Calculated properties

| Compound | Space group | System | Theory | Remark | Result |
|---|---|---|---|---|---|
| sapphire (Al2O3) | - | fluorine substitutional on oxygen, net spin moment: 1 μB for charge 0, 0 μB for charge -1 | DD-r2SCAN + one-dimensional multiphonon theory with HSE06 coupling | one charge is never the lowest (negative U); it has rearranged away from the named sites; one vibration describes it poorly; near or past the s-wave limit, so it only shows fast capture; such values missed their lab check badly, and real capture can be far faster | direct multiphonon capture cross-section at 300 K (electron capture at charge 0) 5.4e-13 cm² |
| a-InGaZnO (In:Ga:Zn = 2:3:1) | - | O atom (neighbours Ga at 1.82 Å (which has 4 O), Ga at 1.86 Å (4 O), Ga at 2.03 Å (4 O); 2.49 Å from the defect) at an O vacancy holding two H (charge 0; as two H on metals; the missing O was bonded to 1 In, 2 Ga and 1 Zn; nearest metals Ga at 2.0 Å, Ga at 2.2 Å, In at 2.3 Å, Zn at 2.8 Å and Ga at 3.4 Å) | LAK ΔSCF on r2SCAN geometries | not checked against measurements; a learned potential made the glass | core-level O 1s binding-energy shift (relative to its element's mean in the defect-free film) 0.33 eV |
| ZnO | - | pair made of a sulfur substitutional on oxygen and a lithium substitutional on zinc, charge 0, spin 1/2, about Cs symmetry, nucleus: O with 1 Li at 1.87 Å and 3 Zn at 1.94 to 1.95 Å, 3.19 Å from the atom with the most spin, mean of 2 alike | PBEsol on HSE06 geometries | this charge is never the stable one | isotropic ¹⁷O hyperfine coupling a -5.30 MHz; axial ¹⁷O hyperfine coupling b (A∥ = a + 2b) -8.12 MHz; quadrupole coupling eQVzz/h of ¹⁷O 2.93 MHz; net spin on the atom (in its Voronoi cell) 0.051 electrons |
| elementary step AlH3I* → AlH3* + I* on D0₂₃-type ZrAl3(110) with Al termination | - | - | harmonic transition-state theory on optB88-vdW//rev-vdW-DF2 | the same calculation in rev-vdW-DF2 missed its lab check on barriers | log10 of the forward rate constant in s⁻¹ (200 °C) 11.6; log10 of the forward rate constant in s⁻¹ (300 °C) 11.7; log10 of the forward rate constant in s⁻¹ (400 °C) 11.8; log10 of the backward rate constant in s⁻¹ (300 °C, per site at unit coverages) 8.4 |
| rutile MgF2 | P4_2/mnm | manganese substitutional on magnesium | DFT-HSE06 | - | distance from the Mn atom to its nearest neighbour, F (charge +2) 1.81 Å; displacement of the Mn atom from the lattice site (charge +2) 0.00 Å; distance from the Mn atom to its nearest neighbour, F (charge +1) 1.83 Å; displacement of the Mn atom from the lattice site (charge +1) 0.00 Å; distance from the Mn atom to its nearest neighbour, F (charge 0) 2.06 Å; displacement of the Mn atom from the lattice site (charge 0) 0.00 Å |
| calcium and tin co-doped zinc blende AlN, 8.33 at.% Ca and 8.33 at.% Sn on the cation sublattice | - | no applied stress, one SQS realization with cell contents Al40Ca4Sn4N48 | DFT (LDA) | not checked against measurements | energy relative to the wurtzite phase 34.5 meV per formula unit |
| Si-Si bond rupture of SiF2-Si under attack by water (with help from NH3) in aqueous solution, on an edge of a ten-atom cage of silicon with H caps, as on a (100) face (cluster model) | - | 3 extra explicit H2O, [etchant] = 1 M, associative pathway | ωB97M-V/SMD//B3LYP-D4 | this method missed its lab check | electronic energy of the third intermediate relative to the separated reactants (with the bond broken and a new group on the center) -67.4 kJ/mol; electronic energy of the fourth transition state relative to the separated reactants (H transfer) -55.4 kJ/mol; electronic energy of the product complex relative to the separated reactants -154.9 kJ/mol |
| Al3Nb | I4/mmm | gold substitutional on aluminum, energetically preferred site among the inequivalent ones | PBEsol on r2SCAN geometries | not checked against measurements | solution energy (against bulk Au and bulk Al) 0.12 eV |
| reaction NiCp2* → Ni(cyclo[CCHCHCHCH])(Cp)* + H* on Ni/Si-terminated NiSi(111) precovered with 3.9 I per nm² | - | slab cell with a surface area of 1.54 nm² | harmonic transition-state theory on optB88-vdW//rev-vdW-DF2 | the same calculation in rev-vdW-DF2 missed its lab check on clean surfaces' barriers; may be too fast, as any rise to the separated fragments isn't counted | log10 of the forward rate constant in s⁻¹ (200 °C) 4.9; log10 of the forward rate constant in s⁻¹ (300 °C) 6.5; log10 of the forward rate constant in s⁻¹ (400 °C) 7.6 |
| gaseous triplet Cu(SiH2Cl)(hfac)Cl | - | hfac: hexafluoroacetylacetonate | ωB97X-D3(BJ) | a species has a lower, rearranged form; a species is a high-lying triplet, not what would really form | dipole moment 1.87 D |
| hafnon (HfSiO4) | - | tin substitutional on hafnium, net spin moment: 1 μB for charge -1, 0 μB for charge -2 | DFT-HSE06 | one charge is never the lowest (negative U); such values missed their lab check | relaxation energy (charge -1, from the geometry of charge -2) 1.28 eV; Huang Rhys factor (charge -1, from the geometry of charge -2) 25; effective phonon energy (charge -1, along the -1/-2 configuration coordinate) 44 meV; relaxation energy (charge -2, from the geometry of charge -1) 1.30 eV; Huang Rhys factor (charge -2, from the geometry of charge -1) 27; effective phonon energy (charge -2, along the -1/-2 configuration coordinate) 42 meV |
| monoclinic ZrO2 | P21/c | F on O's site next to Ga on Zr's site, charge -1, spin 1/2, on the O site with 3 Zr at a mean 2.09 Å, about C1 symmetry, nucleus: O with 1 Ga at 2.04 Å and 3 Zr at 2.13 to 2.25 Å, 2.04 Å from the atom with the most spin | DFT-HSE06 | this charge is never the stable one | net p spin on the atom (in its PAW sphere) 0.017 electrons |
| a-InGaZnO (In:Ga:Zn = 5:1:3) | - | O atom (bonded to 3 In and 1 Zn; 3.40 Å from the defect) at an O vacancy with one H 3.8 Å away (charge -1; as H on metal; the missing O was bonded to 1 Ga and 2 Zn; the metals nearest to the vacant site are In at 1.6 Å, In at 1.8 Å, Zn at 1.9 Å, Zn at 3.5 Å and In at 3.6 Å) | HSE06 on r2SCAN geometries | such values missed their lab check; a learned potential made the glass; it may ionize in a larger cell; metals trap two of the electrons, and in HSE06 such forms are almost never as stable as charge +1 | quadrupole coupling C_Q of ¹⁷O 1.80 MHz |
| Re | P6_3/mmc | - | PBEsol on rescaled r2SCAN geometries | not checked against measurements | bulk ballistic conductance per area at 300 K (along [1-100]) 1.16 ×10¹⁵ S/m² |
| gas-phase protolysis Ni(CH2CHCH2)Cp + CH3C(O)OH → Ni(CH2CHCH2)(CH3C(O)O) + CpH | - | - | PBE0-D3(BJ)//ωB97X-D3(BJ) | the same calculation in ωB97M-V missed its lab check on transition metals' reaction enthalpies | reaction enthalpy at 298 K 30.3 kJ/mol |
| Mo2C | Pbcn | uniaxial tension along [100] in the ζ-Fe2N-type cell (a < c < b), remaining stress components fully relaxed | DFT-r2SCAN | - | transverse strain (along [010], at 13.8% tensile strain) -4.3 %; transverse strain (along [010], at 15% tensile strain) -5.1 %; transverse strain (along [010], at 15.3% tensile strain) -5.7 %; transverse strain (along [010], at 15.6% tensile strain) -6.2 %; transverse strain (along [010], at 16.2% tensile strain) -6.6 %; transverse strain (along [010], at 17.5% tensile strain) -7.3 % |
| single Si atom on free-standing monolayer h-BN with a four-atom hole (one N and its three neighbours) whose 6 edge atoms are each terminated by one H | - | - | RPBE-D3(0) on r2SCAN+rVV10 geometries | r2SCAN+rVV10 missed the one such barrier measured; the atom probably desorbs more easily than it passes; assumes that the spin changes freely; partly strain, at r2SCAN+rVV10's lattice constant | barrier to pass through the sheet from where it lands 1.30 eV |
| elementary step CH2C(O)CHC(O)O* + * → CHC(O)CHC(O)O* + H* on Rh(100) | - | - | harmonic transition-state theory on RPBE//rev-vdW-DF2 | - | log10 of the forward rate constant in s⁻¹ (200 °C) 6.1; log10 of the forward rate constant in s⁻¹ (300 °C) 7.3; log10 of the forward rate constant in s⁻¹ (400 °C) 8.2; log10 of the backward rate constant in s⁻¹ (300 °C, per site at unit coverages) 8.2 |
| dissociation of adsorbed AlH(CH3)2 into adsorbed AlH(CH3) and CH3 on the Al/Ni-terminated NiAl(110) surface bearing 3.2 PF3 per nm² | - | slab cell with a surface area of 0.94 nm² | optB88-vdW//rev-vdW-DF2 | the same calculation in rev-vdW-DF2 missed its lab check on clean surfaces' barriers | activation barrier from the adsorbed reactant 0.43 eV; reverse activation barrier from the separately adsorbed products 0.44 eV; energy of the transition state relative to the gas-phase reactant -1.20 eV; energy of the transition state less that on the clean surface, both relative to the gas 0.10 eV |
| Si(001) channel with La-doped HfO2/SiO2 as gate dielectric | - | Si atom (bonded to 1 P at 2.33 Å and 3 Si at 2.35 to 2.37 Å; bonded to the added P; 1.8 Å into the Si from the Si/SiO2 interface at the channel's lower face) at a Si dangling bond (backed by two Si and one O) with P in place of the Si (charge 0; 0.3 Å into the Si from the Si/SiO2 interface at the channel's lower face) in a stack | PBEsol ΔSCF on HSE06 geometries | atoms' shifts narrowly missed their lab check; one small model of the interface; the frozen core made Si's shifts 12% too large in test molecules | core-level Si 2p binding-energy shift (relative to the same atom without the defect) 0.23 eV; initial-state part of the Si 2p shift (relative to the same atom without the defect) 0.28 eV; final-state (screening) part of the Si 2p shift (relative to the same atom without the defect) -0.05 eV |
| magnesium-doped Hf0.25Zr0.75O2, monoclinic P21/c polymorph, 3.12% cation-site substitution, 1.56% of O sites vacant as compensation | - | no applied stress, one SQS realization with cell contents Zr24Hf7MgO63 | r2SCAN+rVV10 | not checked against measurements | shortest edge of the pseudocubic cell 5.128 Å; middle edge of the pseudocubic cell 5.206 Å; longest edge of the pseudocubic cell 5.291 Å |
| short-circuited Cu(001)/PbZr0.5Ti0.5O3(001)/Cu(001) capacitor with a tetragonal P4mm film | - | 16 cation planes thick, ending in (Zr,Ti)O2 below and PbO above, ordered alloy, fcc Cu strained to fit the film, single domain, polarized toward the top interface | PBEsol on r2SCAN+rVV10 geometries | not checked against measurements | out-of-plane electric field in the film (negative if it opposes the polarization) -1.4 MV/cm |
| the reaction Co(CH3N(CH3)CH2CHN(CH3)CH3)Cl2* → CoCl2* + CH3N(CH3)CH2CHN(CH3)CH3* on Co/Si-terminated CoSi2(110) | - | - | optB88-vdW//rev-vdW-DF2 | this method puts whole depositions too far uphill | reaction energy (each species adsorbed separately) -0.79 eV |
| bare Ni(111) | - | ordered monolayer of the alkyne C8H6 (R-C≡CH → RCC* + ½ H2, R = phenyl), 3.85 molecules per nm², 2 per cell | rev-vdW-DF2 | - | mean number of bonds to the surface 6 per molecule; mean bond length from the molecule's C to the surface's Ni 2.00 Å |